Computed values

| compound | space group | functional | enthalpy of formation [eV atom⁻¹] |
|---|---|---|---|
| HfN$_4$Si$_2$ | C2/c, monoclinic | r²SCAN | -1.37 |